Computed values

## ordered Mg$_{0.25}$Cd$_{0.75}$Te in Amm2, $\mathrm{Bi_{Te}}$ center (next to 2 Cd and 2 Mg), 1 out of 16
DFT (r2SCAN) results
a-axis lattice constant: 4.585 angstrom
b: 9.236 angstrom
c-axis lattice parameter: 13.24 angstrom
average distance from the dopant site to its 4 nearest neighbors: 2.861 angstrom
volume change per atom: 0.469 %

## Mn5Si3-type Zr5Si3 in P63/mcm
rSCAN results
average DOS within approximately ±0.4 eV of the Fermi level: 0.481 states/eV per atom

## ordered InSbS$_{1.5}$Te$_{1.5}$ in R3m, $\mathrm{Br_{S}}$ center (site 3 of 3), 1 out of 12
rVV10 results
substitution energy: -0.26 eV

## BaCrO4 in I41/a, W substituting for Cr, 1 in 10
optB88-vdW results
remark: doubtful: it includes the strain energy of another functional's geometry
substitution energy: -1.24 eV

## ZnAgMg$_{2}$Ba(100) surface in I4mm, 9.1 Å thin film
hybrid DFT (HSE06) results
average DOS within approximately ±0.2 eV of the Fermi level: 0.517 states/eV per atom

## Rb2ZrClBr5 in I4mm, S substituting for Cl, 1 in 4
DFT (LDA) results
remark: doubtful: it includes the strain energy of another functional's geometry
substitution energy: 3.05 eV

## WV$_{2}$Si$_{6}$(001) surface in C222, 12.7 Å thin film
r²SCAN+SOC results
total magnetic moment per atom: 0.17 Bohr magnetons per atom

## Ag2HgSiSSe3 in Cm, Te substituting for S, 1 in 4
HSE03+SOC results
theoretical largest energy gap near the Fermi level: 0.610 eV
theoretical occupied-unoccupied gap: 0.610 eV

## GaFe$_{5}$ in Cmmm
MACE-MPA-0 (machine-learned potential) results
lowest optical phonon frequency at Γ (imaginary shown as negative): 108.5 cm⁻¹

## AgLuTe$_{2}$(100) surface in P$\bar{4}$2$_{1}$m, 6.9 Å thin film
DFT (r2SCAN) results
CBM depth below vacuum: 3.92 eV

## ordered Cd$_{0.2}$Zn$_{0.8}$S$_{0.8}$Se$_{0.2}$ in I$\bar{4}$m2
PET-MAD-S 1.6 (machine-learned potential) results
V/N: 21.3 Å³/atom

## SnZnGe2O6 in C2/c, (001) surface, 10.6 Å film
DFT-PBEsol results
mean nearest-neighbour (NN) spacing: 1.795 angstrom
film thickness (nucleus to nucleus): 9.904 angstrom
smallest interatomic separation: 1.717 angstrom

## Al$_{2}$PdPt$_{8}$ in C2/m
r²SCAN+SOC results
average DOS within approximately ±0.4 eV of the Fermi level: 0.667 states/eV per atom

## Ag$_{2}$Mn$_{2}$AsS$_{6}$(110) surface in C2/m, 5.1 Å thin film
DFT (LDA) results
remark: not the ground state
total magnetic moment per atom: 0.64 Bohr magnetons per atom

## Ni$_{4}$CoRh$_{4}$(100) surface in I4/mmm, 7.6 Å thin film
DFT-PBEsol results
spin polarization near E$_{F}$: -15.10 %

## GaPt$_{2}$SrGe in P4/nmm, $\mathrm{Ga_{i}}^{0}$ center, 30 atoms/cell
DFT (r2SCAN) results
greatest distance moved by any host atom: 1.044 angstrom

## Rh$_{2}$LaSi$_{2}$ in I4/mmm
r²SCAN-L results
remark: doubtful: it includes the strain energy of another functional's geometry
ΔE$_{f}$: -1.03 eV per atom

## Y3Rh2PdIn3 in P-62m, (10-10) surface, 6.5 Å film
DFT-PBEsol results
theoretical electronic band gap: 0.00 eV

## ordered SrS$_{0.25}$Se$_{0.75}$(010) surface in P2/c, 8.7 Å thin film
vdW-DF3-opt1 results
IP: 4.42 eV

## Al$_{4}$Rh$_{3}$(0001) surface in R$\bar{3}$m, 6.7 Å thin film
SCAN+rVV10 results
work function: 4.49 eV

## Y$_{6}$BS$_{5}$(010) surface in C2/m, 11.6 Å thin film
DFT (r2SCAN) results
surface formation energy: 1.06 J m⁻²

## ZrTe$_{3}$ in P2$_{1}$/m, $\mathrm{Hf_{Zr}}$ center, 1 out of 8
optB86b-vdW results
remark: doubtful
average DOS within approximately ±0.4 eV of the Fermi level: 0.312 states/eV per atom

## K$_{2}$RbP(110) surface in Fm$\bar{3}$m, 16.8 Å thin film
HISS results
IP: 2.60 eV

## Mg8Bi in I4/mmm
DFT-PBEsol results
elastic stiffness coefficient c$_{33}$: 57.77 GPa
elastic stiffness coefficient c$_{44}$: 21.79 GPa
polycrystalline Poisson's ratio ν (Hill average): 0.301
longitudinal sound velocity v$_{l}$ (polycrystalline): 4.442 km/s
polycrystalline shear wave velocity: 2.371 km/s
θ$_{D}$ from the mean sound velocity: 276.0 K